| Compound | Space group | System | Theory | Remark | Defect formation enthalpy ΔH_f [eV] |
|---|---|---|---|---|---|
| VHf4TaC6 | P1 | neutral Hf vacancy (site 2 of 4), 36-atom cell, from the pure elements | vdW-DF | doubtful: it includes the strain energy of another functional's geometry | 6.50 |
| Cs2Li4AsSb | Pmm2 | neutral Sb vacancy, 32-atom cell, from the pure elements | r2SCAN+D3(BJ) | doubtful: it includes the strain energy of another functional's geometry | 4.20 |
| AgS2 | P2/c | Li_{i} (q = 0), supercell of 24 atoms, under sulfur-rich conditions | HSE06 hybrid DFT | doubtful: it includes the strain energy of another functional's geometry | -1.83 |
| LuCr4Al8 | I4/mmm | neutral Lu-on-Al antisite (12-fold site), 26-atom cell, from the pure elements | PET-OMat-S (machine-learned potential) | - | 1.98 |
| YNi2Al3 | P6/mmm | V_{Y} (q = 0) (6-fold site), supercell size: 36 atoms, reference: pure elements | r2SCAN meta-GGA | - | 3.66 |
| SrPbSn2O6 | Imm2 | V_{Sn} (q = 0), supercell size: 30 atoms, reference: pure elements | r2SCAN meta-GGA | - | 7.28 |
| Ca2Rh3P | R-3m | Rh_{Ca} (q = 0), supercell size: 24 atoms, reference: pure elements | r2SCAN meta-GGA | - | 2.26 |
| La2Zn2In | P4/mbm | La_{i} (q = 0), supercell size: 30 atoms, reference: pure elements | r2SCAN meta-GGA | - | 1.96 |
| Ge9Si7 | Cm | neutral Ge vacancy (site 4 of 9), 48-atom cell, Si-rich | vdW-DF3-opt2 | doubtful: it includes the strain energy of another functional's geometry | 2.93 |
| Mo5Cr3N8 | Pmm2 | neutral C interstitial, 32-atom cell, from the pure elements | r2SCAN meta-GGA | doubtful: the cells may be in different spin or electronic states, so their differences needn't come from the stated change | 2.81 |
| YZnGa2 | P4/mmm | Ga_{Zn} (q = 0), supercell size: 32 atoms, reference: pure elements | r2SCAN+SOC | doubtful: it includes the strain energy of another functional's geometry | -0.32 |
| AuCu3 | Pmmm | Au_{Cu} (q = 0) (next to 4 Au and 8 Cu), supercell of 32 atoms, under gold-rich conditions | MACE-MPA-0 (machine-learned potential) | - | 0.12 |
| CsRbAg2HfSe4 | P2 | V_{Ag} (q = 0) (site 2 of 2), supercell size: 36 atoms, reference: pure elements | r2SCAN meta-GGA | - | 1.35 |
| UAuCu4 | F-43m | Au_{U} (q = 0), supercell size: 24 atoms, reference: pure elements | DFT (PBEsol) | not the ground state | 0.38 |
| Ga2Al | P4/mmm | V_{Ga} (q = 0), supercell of 54 atoms, under gallium-rich conditions | r2SCAN meta-GGA | - | 0.40 |
| TaWS2Se2 | P3m1 | V_{Se} (q = 0) (next to 3 Ta), supercell size: 24 atoms, reference: pure elements | TM | doubtful: it includes the strain energy of another functional's geometry | 2.58 |